Computed values

At the r²SCAN level, Ca5Ga (space group P4/mmm) shows an absorption cross section per unit volume of a small sphere in water from 400 to 700 nm of 62 μm²/μm³ and an absorption cross section per unit volume of a small sphere in water from 700 to 1350 nm of 5.6 μm²/μm³. At the r²SCAN level, Co3RuY2 (space group R-3m) shows an yttrium 4d density of states at the Fermi energy per eV per yttrium atom of 0.27, a cobalt 3d density of states at the Fermi energy per eV per cobalt atom of 0.59 and a ruthenium 4d density of states at the Fermi energy per eV per ruthenium atom of 0.36. According to r²SCAN, BeH4KNa (space group P6_3) has a Na quadrupolar coupling constant C_Q (absolute value) of 2.48 MHz, a frequency of the uppermost Na NQR line of 1.24 MHz, an electric field gradient (EFG) V_zz at beryllium nuclei of 0.103 ×10²¹ V/m², a beryllium electric field gradient (EFG) asymmetry parameter of 0.00, a Be quadrupolar coupling constant C_Q (absolute value) of 0.131 MHz and a frequency of the uppermost Be NQR line of 0.066 MHz. At the r²SCAN level, InPt5Sc4 (space group P4/mmm) shows an average net Bader charge per Sc atom of 1.69 e, an average net Bader charge per Pt atom of -1.51 e and an average net Bader charge per In atom of 0.76 e. According to r2SCAN+rVV10, CuTe2Y (space group P2/m) has an elastic stiffness C46 of 8.8 GPa. According to r²SCAN, KAl3(SO4)2(OH)6 (space group R-3m) has an average net Bader charge per K atom of 0.88 e, an average net Bader charge per Al atom of 2.61 e, an average net Bader charge per H atom of 0.62 e, an average net Bader charge per S atom of 4.11 e and an average net Bader charge per O atom of -1.47 e. At the r²SCAN level, Ac2BiHO (space group I-4m2) shows a density of electronic states at ε_F of 0.035 per eV per atom. According to r²SCAN, Cu4Ga3La2Sn (space group P-4m2) has a lightness (L*) of 78, an a* value of -1, a CIELAB b* (+ yellow, − blue) of 5 and a chroma C* of 5. At the r²SCAN level, Ag4AuBi (space group Pmma) shows a minimum Ag–Au interatomic distance of 2.77 Å, a minimum Au–Bi interatomic distance of 2.85 Å and a shortest Ag–Ag distance of 2.91 Å. According to r2SCAN+U, F6NaTlU (space group P-31c) has an average net Bader charge per Na atom of 0.91 e, an average net Bader charge per Tl atom of 0.92 e, an average net Bader charge per U atom of 2.83 e and an average net Bader charge per F atom of -0.78 e. According to r²SCAN, Ba8Ga2In (space group Imm2) has a Ba 5p orbital occupancy per atom of 6.0, an occupied Ba 5p band centre relative to E_F of -14.39 eV, an In 5s orbital occupancy per atom of 1.6, an occupied In 5s band centre relative to E_F of -4.85 eV, an In 5p orbital occupancy per atom of 3.7 and an occupied In 5p band centre relative to E_F of -0.78 eV. According to r2SCAN+U, F6O2V3 (space group P-1) has a minimum V–O interatomic distance of 1.74 Å and a minimum V–F interatomic distance of 1.90 Å.